DFT results

r2SCAN meta-GGA run on Y5Rh2In4 [Pbam], (010) surface, ending in half a plane of Y over In finished: surface energy σ = 1.18 J m⁻²
r2SCAN with HSE06 band edges run on open-framework Si (Si24) [Cmcm], single vacancy, site 8f at 0 0.03 0.09 (remark: In silicon so small a cell misses the pairing of the vacancy's bonds, so +1 comes out stable, which it isn't, and in r2SCAN the levels were 0.4 eV off) finished: acceptor level (1-/0) above E_v = 0.71 eV, acceptor level (1-/0) below E_c = 0.32 eV